- Pd5 Te7 (space group C2/m, no. 12): r2SCAN mean atomic volume 24.4 Å³/atom
- Li2 Se4 Si1 Zn1 (space group Pc, no. 7): r2SCAN mean atomic volume 22.8 Å³/atom
- Au2 Cl9 Cu1 Tl3 (space group P-3m1, no. 164): r2SCAN+rVV10 mean atomic volume 24.1 Å³/atom
- ScZr2SnC (space group P4/mmm): r2SCAN mean atomic volume 18.8 Å³/atom
- Tl4MnCl6 (space group P4/mnc): r2SCAN+U+rVV10 mean atomic volume 27.7 Å³/atom
- Ti4V2C3S3 (space group C2/c): r2SCAN mean atomic volume 12.1 Å³/atom
- Br3 Ca2 Eu1 Sb1 (space group P4/mmm, no. 123): r2SCAN+rVV10 mean atomic volume 33.1 Å³/atom
- CaZn(SO4)2 (space group P-3): r2SCAN mean atomic volume 12.1 Å³/atom
- Pr3Ni2Ga2 (space group Pbcm): r2SCAN mean atomic volume 21.8 Å³/atom
- Br6 Ca1 La1 Tl1 (space group P-31c, no. 163): r2SCAN+rVV10 mean atomic volume 37.3 Å³/atom
- Ag1 Ni2 Se4 V1 (space group P-42m, no. 111): r2SCAN mean atomic volume 23.0 Å³/atom
- Bi2 Cu3 O8 (space group P2<sub>1</sub>/c, no. 14): r2SCAN mean atomic volume 12.6 Å³/atom